Computed values

At the r2SCAN level, the (110) surface of La2Sn2O7 [Fd-3m] shows a surface energy σ of 1.86 J/m^2.

At the PBE0 level, monoclinic Li2ZrO3 [C2/c] shows a volume of 10.1 Å^3/atom.

According to r2SCAN+rVV10, Mg4MnTe5 [I-4] has a shear modulus μ of 13 GPa and a Young's modulus E of 35 GPa.

At the HSE06 with spin-orbit coupling where it matters, averaged at 300 K, over all directions level, BaAg2SnS4 [I222] shows an average hole effective mass (HSE06) of 0.47 m_0.

At the r2SCAN level, K5AuP2 [P6_3/mmc] shows a total magnetic moment per atom of 0.00 μB/atom.

At the r2SCAN level, Ag5Au3 [Cmmm] shows a mass density of 13.51 g/cm³, a formation energy ΔE_cp relative to the most competing phases of 3 meV/atom, a cohesive energy of 3.14 eV atom⁻¹ and a density of states at the Fermi energy of 0.24 per eV per atom.

According to PBEsol, Ti2SbP [P63/mmc] (wavelength: 555, thickness: 200) has a b* of -6, a C*_ab of 8, a total solar absorptance of a smooth, flat surface of 47 %, a T_vis (daylight, 200 nm thick film) of 0.00 %, a hyperbolic bandwidth of 0.00 eV and a reflectance difference between polarizations at 555 nm of 3 points.

According to r2SCAN+rVV10, Y3Pd2 [R-3] has a ħω_p,a of 1.78 eV, an ω_p,b of 1.78 eV, a plasma frequency along the c axis of 2.11 eV and a max. eigenvalue of the ω_p tensor of 2.11 eV.